Calculated properties

- a free-standing (101) film of 7 cation layers cut from non-polar orthorhombic (Pbcn) ZrO2, indexed on a 5.0 × 5.6 × 5.2 Å cell, bare: HSE06 on r²SCAN+rVV10 geometries (remark: not checked against measurements; the Pbcn crystal isn't quite a minimum; the k-mesh can miss a band edge) ionization energy of the surface with the higher vacuum level 7.23 eV, IP (surface with the lower vacuum level) 6.57 eV, EA (higher-vacuum-level surface) 2.50 eV, electron affinity χ at the face with the lower vacuum level 1.84 eV, calculated energy gap (counting any surface states) 4.7 eV
- free-standing (100) slab of monoclinic (P21/c) Hf0.5Zr0.5O2 with 6 cation layers, Hf and Zr in alternate planes, with 2 × (O replaced by NH) on each face per 27 Å² cell: r²SCAN+rVV10 (remark: not checked against measurements; sensitive to the arrangement of H; the k-mesh can miss a band edge) ionization energy averaged over both surfaces 5.78 eV, EA (average of both surfaces) 1.83 eV, calculated energy gap (counting any surface states) 3.9 eV
- free-standing (110) slab of monoclinic (P21/c) HfO2 with 8 cation layers, at -1.5% biaxial strain, bare: HSE06 on r²SCAN+rVV10 geometries (remark: not checked against measurements; the k-mesh can miss a band edge) ionization energy averaged over both surfaces 6.70 eV, EA (average of both surfaces) 1.53 eV, calculated energy gap (counting any surface states) 5.2 eV